First-principles data

At the r2SCAN meta-GGA level, La4Pb3 in No. 220 shows a first moment of the normalized phonon density of states of 81 1/cm, a Debye temperature from the mean lattice vibrational frequency of 155 K, a largest phonon band gap of 8 1/cm, a zero-point vibrational energy of 15.0 meV per atom and a c_v at 298 K of 0.146 kJ/(kg K).